With r²SCAN ΔSCF, we obtain for an In atom (with a share of the trapped electrons; neighbours O at 2.12, 2.14, 2.16, 2.18 and 2.20 Å; nearest metal Ga at 3.04 Å; 2.37 Å from the defect) at an O vacancy (charge 0; the missing O was bonded to 3 In and 1 Ga; nearest metals In at 1.7 Å, In at 2.0 Å, In at 2.4 Å, Ga at 2.4 Å and Ga at 3.4 Å) in amorphous In-Ga mixed oxide with a molar In-to-Ga ratio of 1:1 (remark: not checked against measurements; a learned potential made the glass) a ΔEB(In 3d) with respect to the pristine-film In average of -0.29 eV.

With RPBE//rev-vdW-DF2, we obtain for atomic H adsorbed on Ru(10-15) precovered with 2.2 tmm per nm² (1.35 nm² cell, tmm: trimethylenemethane) (remark: the same calculation in rev-vdW-DF2 missed its lab check on clean surfaces; the layer rearranges into a lower form than its reference; the layer has a lower arrangement that the search missed; the search may have missed a lower arrangement of the layer) an E_f [reference species: H2(g)] of -0.52 eV and a change in E_ads with respect to the pristine surface (positive = less strongly bound) of 0.01 eV.

With ωB97M-V//PBE0-D3(BJ), we obtain for the gas-phase reaction GaH2(SiH3) → GaH + SiH4 (remark: not checked against measurements) a reaction Gibbs free energy at 500 K and 1 bar of 14 kJ/mol and a reaction Gibbs free energy at 700 K and 1 bar of -6 kJ/mol.

Calculations on the transition state of the gas-phase protolysis SiH(N(CH3)2)3 + CH3SH → Si(N(CH3)2)3(SCH3) + H2 (S = 0 pathway) with ωB97X-D3(BJ) yield a r_H–H (bond being formed) of 0.92 Å and a Mayer bond order (MBO) of the H–H bond being formed of 0.46.

With HISS, we obtain for F occupying the oxygen site in a-InGaZnO4 (O site originally coordinated by two Ga (1.89, 1.89 Å) and one In (2.20 Å), Fermi level at the CBM, referenced to ½F2 and ½O2) (remark: a learned potential made the glass; not checked against measurements; one site in one model; includes a lasting rearrangement of the glass) a formation energy at charge +1 of -0.60 eV.

With HISS, we obtain for Au substituting for Si, plus added H, near the interface of the HfO2/SiO2 stack on Si0.75Ge0.25(001) strained to Si (depth 3.0 Å in Si0.75Ge0.25 from interface 1, upper Si0.75Ge0.25(001)/SiO2 interface) (remark: one site in one model; shallow levels aren't counted) a stable defect charge at EF − EV = 0, with EV that of Si0.75Ge0.25 of 0.00 e and a lowest-energy charge state with the Fermi level at the Si0.75Ge0.25 CBM of -1 e.

Calculations on the reaction O-H* + GaI3 → O-GaI2* + HI (first ligand exchange) on hydroxylated beta-Ga2O3 (010) surface with 5.8 terminal and 5.8 bridging OH groups per square nanometre (1.37 nm² simulation cell) with transition-state theory on RPBE//r²SCAN+rVV10 (remark: r2SCAN+rVV10 missed its lab check on barriers; a lower path may exist) yield a log10 of the reaction rate per free site in s⁻¹ from the gas at 1 Torr and 300 °C of -16.6 and a log10 of the reaction rate per free site in s⁻¹ from the gas at 1 Torr and 400 °C of -14.1.

Calculations on an O atom (bonded to 1 In, 1 Ga and 1 Zn; to 2 In, 1 Ga and 1 Zn without the defect; 2.62 Å from the defect) at an O vacancy with one H 3.7 Å away (charge -1; as H on metal; the missing O was bonded to 1 In, 1 Ga and 1 Zn; the metals nearest to the vacant site are In at 2.2 Å, In at 2.6 Å, Ga at 3.3 Å, Zn at 3.6 Å and Ga at 3.8 Å) in amorphous In-Ga-Zn oxide (In:Ga:Zn = 2:1:1) with r2SCAN (remark: not checked against measurements; a learned potential made the glass; it may ionize in a larger cell; metals trap two of the electrons, and in HSE06 such forms are almost never as stable as charge +1; includes a lasting rearrangement of the glass; without the cell's charged background, about 0.2 eV higher per unit of positive charge; with the core hole its sign may differ) yield an O 1s binding energy shift in the initial-state approximation, relative to the O mean in the pristine film of -0.46 eV and an initial-state O 1s core-level binding energy shift relative to the same atom in the defect-free structure of 0.00 eV.

With ωB97X-D3(BJ), we obtain for the ligand-exchange reaction (cod)Pt(CH3)2 + GeH4 → (cod)PtH(CH3) + GeH3CH3 in the gas phase (cod: 1,5-cyclooctadiene) a newly formed Pt–H bond distance in product 1 of 1.59 Å, a Pt-H Mayer BO (bond formed, product 1) of 0.92, a charge on Pt in the first product from Hirshfeld population analysis of 0.27 e, a length of the newly formed Ge–C bond in the second product of 1.95 Å, a Mayer bond order between the newly bonded Ge and C atoms in the second product of 1.06 and a Hirshfeld charge of the germanium atom in the second product of 0.28 e.

Calculations on the Al–Cu complex (Al(Hf)–Cu(i)) in monoclinic HfO2 (P21/c) (charge +1, spin 1/2, about C1 symmetry, nucleus: O with 1 Cu at 1.90 Å, 1 Al at 2.13 Å and 2 Hf at 2.18 to 2.25 Å, 1.9 Å from the atom with the most spin) with HSE06 yield a p-projected spin magnetization within the atom's PAW sphere of 0.080 electrons.

Calculations on the elementary step CH3CH(CH3)OH* → CH3CH(CH3)O* + H* on I-covered Mo(110) with 5.3 preadsorbed I atoms per nm² (periodic surface cell of 1.12 square nanometres) with harmonic transition-state theory on optB88-vdW//rev-vdW-DF2 (remark: the same calculation in rev-vdW-DF2 missed its lab check on clean surfaces' barriers; any barrier to entering the layer is left out; may be too fast, as any rise to the separated fragments isn't counted) yield a log10 of the probability of reaction per impinging gas molecule at 300 °C, provided the layer does not block it of -1.1.

Calculations on a hydroxyl's O at interstitial H (charge -1; with two electrons trapped on metals) in amorphous indium gallium zinc oxide with an atomic ratio of In:Ga:Zn = 2:1:2 with HSE06 ΔSCF on r²SCAN geometries (remark: a learned potential made the glass; without the cell's charged background, about 0.2 eV higher per unit of positive charge; most sites may ionize in a larger cell; some sites aren't minima in HSE06; most sites include a lasting rearrangement of the glass; most sites are probably less stable than at charge +1) yield an avg. ΔBE(O 1s) (30 sites, vs. mean O BE of the defect-free film) of 0.93 eV, an O 1s chemical shift with respect to the average O 1s binding energy in the defect-free film, lowest of 30 sites of -0.11 eV, an O 1s core-level binding energy shift relative to the O average in the defect-free film (maximum over 30 sites) of 1.71 eV, an O 1s core-level shift (CLS) averaged over the 3 sites with 2 In as bonded neighbours and referenced to the mean O binding energy in the defect-free film of 0.91 eV, an O 1s XPS binding energy shift from the oxygen average of the defect-free film, mean of the 3 sites coordinated to 2 In and 1 Ga of 1.38 eV and an O 1s XPS binding energy shift from the oxygen average of the defect-free film, mean of the 7 sites coordinated to 2 In and 1 Zn of 0.74 eV.

With r²SCAN ΔSCF on r²SCAN+rVV10 geometries, we obtain for a C atom (bonded to 3 H and Si; one of 2 alike) of intact adsorbed SiMe2(NMe2)2 on clean (110)-oriented In0.5Ga0.5As surface (at a coverage of 0.69/nm²) (remark: not checked against measurements; the alloy is an ordered stand-in) a carbon 1s core-level shift (CLS) vs. the C atom with 3 H and one Si as nearest neighbours in the free SiMe2(NMe2)2 molecule of -0.14 eV, an initial-state shift ΔE_init(C 1s) relative to C bonded to 3 H and Si in a free SiMe2(NMe2)2 molecule of 1.14 eV and a final-state effect on the carbon 1s binding energy shift measured from C with 3 H and one Si as bonded neighbours in Me2Si(NMe2)2 vapour of -1.28 eV.

With PBE0-D3(BJ)//ωB97X-D3(BJ), we obtain for the formation of Ir(PF3)4 and H2 from IrH(PF3)4 and a free H atom via gas-phase abstraction (remark: the same calculation in ωB97M-V missed its lab check on transition metals' reaction enthalpies; strong spin-orbit coupling is left out) an enthalpy of reaction at 298 K of -80.3 kJ/mol.

Calculations on Sn substituting for Al at the (211) twin boundary of θ-CuAl2 (solute coverage 1.36 atoms/nm²) with PBEsol (remark: not checked against measurements; may include another fault beside the boundary) yield a segregation energy at the most favorable site relative to the corresponding bulk CuAl2 site, negative if segregating of -0.10 eV.

With HSE06, we obtain for Sb on Ge's site in Ge4SeS3 (P-1) (an ordered alloy, on the 2i site with 3 S neighbours at a mean 2.44 Å) (remark: this method missed its lab check) a most positive stable charge state of 1 e and a lowest stable defect charge state of -1 e.